Within r²SCAN, intermetallic TcAg2Zn (P-3m1) (remark: the magnetic order is undecided) is found to have a maximum local magnetic moment of 0.20 Bohr magnetons, a magnetisation μ_0M of 0.02 T, a spin polarization ratio at the Fermi energy (absolute value) of 6 % and a FM stabilisation energy against the most favourable competing order of 1 meV per magnetic atom.